Simulation summary

crystal & space group & case & theory & density [g/cm³] & cohesive energy [eV/atom] & states at Fermi level [per eV per atom] \\
\hline
Cd1 Ni1 & Cmmm & spin-unpolarized & r²SCAN & 9.68 & 2.78 & 0.389 \\